Simulation summary

- Ni3CuSr4Ge2Si2 (space group Fmm2): r²SCAN volume 24.2 A^3/atom
- W3MoS5Te3 (space group Pm): GGA-PBEsol calculated E_gap (HOMO-LUMO) 0.039 eV